β-Si3N4 (0001) with surface densities of 6.0 nm⁻² for NH2 and 6.0 nm⁻² for NH, In atom (bonded to 3 C, and to N of the surface) of intact adsorbed InMe3, coverage 0.67 per nm² / r2SCAN on r2SCAN+rVV10 geometries / atoms-in-molecules (AIM) charge on In in the ground state 1.26 e / Bader charge of In with the core hole (hole charge included) 1.61 e / core-hole-induced increase in the adsorbate's Bader electron count (overestimates CT) 0.14
the reaction Mo(NH2)I* → Mo(NH2)* + I* on Mo/N-terminated β-Mo2N(001) / harmonic transition-state theory on RPBE//rev-vdW-DF2 (remark: the program warned about an electronic state) / log10 of the forward rate constant in s⁻¹ at 200 °C 8.1 / log10 of the forward rate constant in s⁻¹ at 300 °C 8.9 / log10 of the forward rate constant in s⁻¹ at 400 °C 9.4
h-BN (P63/mmc), strontium-on-boron substitution (Sr_B), in the growth that favours it most, with chemical potentials relative to the elements of -1.39 eV for Sr and -1.77 eV for B / r2SCAN+rVV10 with HSE06 band edges (remark: not converged with the cell's size; not checked against measurements) / defect formation energy at the valence band maximum (q = +1) 4.36 eV / defect formation energy at the valence band maximum (q = 0) 5.91 eV / defect formation energy at the valence band maximum (q = -1) 8.34 eV / defect formation energy at the valence band maximum (q = -2) 14.25 eV / formation energy with the Fermi level at midgap 5.58 eV
amorphous SiBCN with 8% H (modelled as Si28B24N54C8H10), reaction Si-C + HF → Si-F + H-C of one molecule with one Si-C bond, at one 1.98 Å bond picked for a low transition state, with the attacked Si bonded to 3 N and 1 C, and the leaving C to 1 B and 3 Si at angles of 97°, 102° and 136° to the bond / r2SCAN+rVV10 (remark: this method missed its lab check on reaction energies; the glass is a bond-switching model; other bonds change too; this glass's gap and easiest reactions may be those of defects; the molecule splits at another bond first) / ΔG_rxn (25 °C, each gas at 1 bar) 1.68 eV / ΔG_rxn (400 °C, each gas at 1 bar) 2.31 eV / ΔG_rxn (900 °C, each gas at 1 bar) 3.15 eV
amorphous oxide with a metal composition of In:Ga:Zn = 1:4:1, Ga atom (bonded to 4 O; to 5 O without the defect; 3.68 Å from the defect) at interstitial H (charge -1; as H on metal; nearest metals Ga at 1.6 Å, Ga at 2.9 Å, Ga at 3.1 Å, In at 3.2 Å and In at 3.2 Å) / r²SCAN (remark: such values missed their lab check; a learned potential made the glass; usually not the lowest form at this charge; includes a lasting rearrangement of the glass; the sign means little, as η is near 1) / gallium-71 quadrupolar coupling C_Q -20.7 MHz / quadrupole asymmetry parameter η 0.95
isolated neutral Si–Ba atom pair, lowest electronic state found, relative to the separate atoms / scalar-relativistic LDA (remark: not checked against measurements) / potential energy of interaction with the atoms 1.2 Å apart 71.37 eV / potential energy of interaction with the atoms 1.3 Å apart 48.27 eV / potential energy of interaction with the atoms 1.4 Å apart 32.05 eV / potential energy of interaction with the atoms 1.5 Å apart 20.88 eV / potential energy of interaction with the atoms 1.6 Å apart 13.27 eV / potential energy of interaction with the atoms 1.8 Å apart 4.649 eV
loss of one Cl atom from adsorbed AlBrCl to the surface, forming AlBr* and Cl*, on Al-terminated Al3Ta(110) / harmonic transition-state theory on rev-vdW-DF2 (remark: this method missed its lab check on barriers) / log10 of the forward rate constant in s⁻¹ at 200 °C 7.1 / log10 of the forward rate constant in s⁻¹ at 300 °C 8.0 / log10 of the forward rate constant in s⁻¹ at 400 °C 8.7
WO3 (P21/c), tantalum-on-tungsten substitution (Ta_W) / r²SCAN (remark: the spin is unsure; this charge state isn't settled) / μ_Ta in the PAW sphere at defect charge state q = +2 -0.02 μ_B
fluorinated α-Al2O3(0001), with 15.3 F per nm², reaction Al* + 3 F* + 3 SiBr4(g) → Al vacancy + AlBr3(g) + 3 SiFBr3(g) at a top Al atom (originally bonded to 3 O and 3 F), 1.37 nm² cell / rev-vdW-DF2//r2SCAN+rVV10 (remark: r2SCAN+rVV10 missed its lab check on which materials etch) / overall energy of reaction per atom etched 3.30 eV
gas-phase ion-pair formation e⁻ + SiF(OMe)2 → SiF(OMe)⁻ + OCH3⁺ (rearranged) + e⁻ / ωB97M-V//ωB97X-D3(BJ) (remark: not checked against measurements) / Eth (thermochemical, 0 K) 9.87 eV
NMe3 adsorbed on TiN(111), with a full layer of O in the places of the next N, coverage 1.08 per nm², intact / r2SCAN+rVV10 (remark: an idealized termination; a bond of the surface opens) / E_def(surface) 1.32 eV / E(adsorbate in adsorbed geometry) − E(relaxed free adsorbate) 0.06 eV / adsorbate-surface interaction energy relative to the deformed fragments -2.57 eV / non-local van der Waals contribution to the adsorption energy -0.30 eV
InGaZnO4 (amorphous, low density, 4.75 g/cm³), O atom (bonded to 1 In and 2 Ga at 1.83 to 2.12 Å), defect-free, quenched sample 1 / r²SCAN (remark: such values missed their lab check; a learned potential made the glass) / ¹⁷O NMR quadrupolar coupling parameter C_Q 6.23 MHz / quadrupole asymmetry parameter η 0.06